zinc-blende ZnS(110), with one H2S for each top Zn, a third of them split into SH and H, Br atom (bonded to Zn of the surface; accepting 2 H bonds from S) of reacted HBr (split into Br (on Zn) and H (on S)), coverage 0.82 per nm² | r2SCAN ΔSCF on r2SCAN+rVV10 geometries (remark: not checked against measurements; the surface is metastable, as it has a lower form; other products may be lower) | core-level Br 3d5/2 binding-energy shift (relative to Br bonded to H in gaseous HBr): -4.09 eV | initial-state part of the Br 3d5/2 shift (relative to Br bonded to H in gaseous HBr): -1.36 eV | final-state (screening) part of the Br 3d5/2 shift (relative to Br bonded to H in gaseous HBr): -2.73 eV
β-Ga2O3 [C2/m], Mo on Ga's site, charge +1, spin 1, on the Ga site with 6 O at a mean 2.00 Å, about C1 symmetry | r2SCAN on HSE06 geometries | net spin on all the Ga atoms: 0.07 electrons | net spin on all the Mo atoms: 1.60 electrons | net spin on all the O atoms: 0.34 electrons